Computed values

fragmentation of adsorbed Si₂Cl₆ into adsorbed SiCl₂SiCl₃ and one chlorine adatom on the Si-terminated (111) face of C54 TiSi₂ precovered with bromine at an areal density of 8.8 atoms/nm², periodic surface cell of 1.36 square nanometres; optB88-vdW//rev-vdW-DF2 (remark: the same calculation in rev-vdW-DF2 missed its lab check on clean surfaces' barriers; the surface itself rearranges; the layer rearranges into a lower form than its reference; the layer has a lower arrangement that the search missed; the barrier may be too high, as the path starts above the reactants' lowest state; counts from the reactant's rearranged layer; the top may be too high, as its layer is in a higher form than the reactant's; the search may have missed a lower arrangement of the layer; may include a further rebuilding of the surface; the layer is metastable; the barrier may be too low, as DFT didn't follow the whole path); energy barrier for the surface reaction from the adsorbed initial state 3.08 eV